Within DFT (r2SCAN), a tetragonal Li2EuGeS4(1 1 0) slab (#121) is found to have a surface energy γ of 0.57 J/m².
Within DFT (r2SCAN), a hexagonal Ta2V3Si(11-22) slab (#194) is found to have a surface energy γ of 2.69 J/m².
a hexagonal Ta3N(11-20) slab (#182) was studied in DFT (r2SCAN), where its surface energy γ equals 2.85 J/m².
The (21-30) surface of MoI3 (P63/mcm) was studied in r²SCAN+U+rVV10 (remark: perhaps lowered by a distortion), where its surface energy γ equals 0.13 J/m².